HfSc₃Ti₄P₄ (I4mm)
functional: PBEsol
bulk modulus: 141 GPa

Sr₂LaTaO₆ (R-3)
functional: B3LYP
bulk modulus: 124 GPa

LaCaAuAg (F-43m)
functional: HSE06
bulk modulus: 53 GPa

TaSiC₂ (Pmn2₁)
functional: MACE-MPA-0 (machine-learned potential)
bulk modulus: 146 GPa

Cs₂KNa₃F₆ (C2)
functional: PBEsol
bulk modulus: 31 GPa

TaPdCu4 (F-43m)
functional: EAM (force field)
bulk modulus: 145 GPa

LiAlS₂ (R-3m)
functional: PET-MAD-S 1.6 (machine-learned potential)
bulk modulus: 66 GPa

NaCaHgSb (F-43m)
functional: PET-OMAD-S (machine-learned potential)
bulk modulus: 34 GPa

BaAlSiN₃ (P2₁)
functional: PBEsol
bulk modulus: 159 GPa

InB6P7 (Imm2)
functional: PBEsol
bulk modulus: 142 GPa

Na₂CdSiSe₄ (I-42m)
functional: PBEsol+D4
bulk modulus: 33 GPa

Nb4VC2N3 (P-6m2)
functional: MACE-MPA-0 (machine-learned potential)
bulk modulus: 356 GPa

Hf₂ZrTa₃Mn₆ (Cmmm)
functional: SevenNet-l3i5 (machine-learned potential)
bulk modulus: 176 GPa

Hf₂PdAl₃ (R-3m)
functional: MACE-MPA-0 (machine-learned potential)
bulk modulus: 136 GPa

face-centered cubic Rh
functional: PBEsol
bulk modulus: 297 GPa
observed: bulk modulus 266.5 GPa (300 K)

K3Ag3Sb2 (R-3m)
functional: PBEsol
bulk modulus: 22 GPa

La2Cu (P-3m1)
functional: PET-OMat-S (machine-learned potential)
bulk modulus: 32 GPa

Ta8Al2SiGe (P422)
functional: HSE06
bulk modulus: 210 GPa

Hf2PtH2 (I4/mmm)
functional: HSE06
bulk modulus: 168 GPa

GaIn₂AlN₄ (I-4)
functional: PET-OMAD-S (machine-learned potential)
bulk modulus: 159 GPa

Ba₃VSe₅ (I4/mcm)
functional: PBEsol
bulk modulus: 38 GPa

NbCo₄Ga (F-43m)
functional: PBEsol
bulk modulus: 243 GPa

KAgCdSe₂ (P2/c)
functional: PET-MAD-S 1.6+D3(BJ) (machine-learned potential)
bulk modulus: 21 GPa

LuBiV₂O₈ (I-4m2)
functional: LDA
bulk modulus: 146 GPa

TaHf₂W₃ (P4/mmm)
functional: PET-OMat-S (machine-learned potential)
bulk modulus: 180 GPa

Ti2SnN (R-3m)
functional: HISS
bulk modulus: 154 GPa

Zr₄Cr (R-3m)
functional: MACE-MPA-0 (machine-learned potential)
bulk modulus: 91 GPa

MgAgBi (P63mc)
functional: PBEsol
bulk modulus: 55 GPa

Ti₅Ir (Cmmm)
functional: PBEsol
bulk modulus: 147 GPa

In₂Ga₂AlAs₅ (I-4m2)
functional: PBEsol
bulk modulus: 64 GPa

HgCdS2 (P3m1)
functional: PBEsol
bulk modulus: 61 GPa

CuZnI₃Br (P1)
functional: rVV10
bulk modulus: 14 GPa